Simulation summary

DFT-PBEsol predicts that CSi2 [No. 119] has a bulk modulus B_0 of 156 GPa.

PET-MAD-S 1.6 (machine-learned potential) predicts that MgYCuGa [F-43m] has a bulk modulus B_0 of 61 GPa.

SevenNet-0 (machine-learned potential) gives AlPt5Hf [No. 123] a bulk modulus B_0 of 197 GPa.

PET-MAD-S 1.6 (machine-learned potential) gives WTa2B2 [No. 127] a bulk modulus B_0 of 224 GPa.

PET-MAD-S 1.6 (machine-learned potential) predicts that RhRuYAs2 [No. 119] has a bulk modulus B_0 of 125 GPa.

MACE-MPA-0 (machine-learned potential) predicts that SnGeTe [No. 129] has a bulk modulus B_0 of 25 GPa.

PET-OMat-S (machine-learned potential) gives Zn4Cu3Au [No. 123] a bulk modulus B_0 of 111 GPa.

PET-MAD-S 1.6 (machine-learned potential) predicts that Ac4N2TeSeI2 [No. 8] has a bulk modulus B_0 of 33 GPa.

PET-OMat-S+D3(BJ) (machine-learned potential) gives La3H3I2ClBr3 [No. 8] a bulk modulus B_0 of 24 GPa.

DFT-HSE06 predicts that AgAuZrMg [No. 216] has a bulk modulus B_0 of 111 GPa.

DFT-PBEsol gives Cs2Mg2PBi [No. 99] a bulk modulus B_0 of 19 GPa.

rVV10 predicts that GeZr4S3Se7 [No. 156] has a bulk modulus B_0 of 36 GPa.

PET-MAD-S 1.6+D3(BJ) (machine-learned potential) predicts that PdO2 [No. 164] has a bulk modulus B_0 of 74 GPa.

DFT-PBEsol gives Pb5Se4Te [No. 166] a bulk modulus B_0 of 52 GPa.

MACE-MPA-0 (machine-learned potential) predicts that Ag2Ni3Co [No. 10] has a bulk modulus B_0 of 133 GPa.

vdW-DF-cx gives ZnAu3 [No. 123] a bulk modulus B_0 of 155 GPa.

PET-MAD-S 1.6 (machine-learned potential) gives Al2In4AsP5 [No. 156] a bulk modulus B_0 of 68 GPa.

PET-OMat-S (machine-learned potential) gives LiNaRbP [No. 160] a bulk modulus B_0 of 15 GPa.

DFT-PBEsol gives BaSiTe3 [P-1] a bulk modulus B_0 of 17 GPa.

PET-OMAD-S (machine-learned potential) gives AuHf2B2 [No. 65] a bulk modulus B_0 of 172 GPa.

DFT (LDA) gives RaTiO3 [Pm-3m] a bulk modulus B_0 of 190 GPa.

DFT-PBEsol predicts that AlTa [No. 11] has a bulk modulus B_0 of 163 GPa.

DFT-HSE06 gives SnY6GeC2 [No. 225] a bulk modulus B_0 of 88 GPa.

PET-OMat-S (machine-learned potential) predicts that TaLaCa2Se6 [No. 148] has a bulk modulus B_0 of 50 GPa.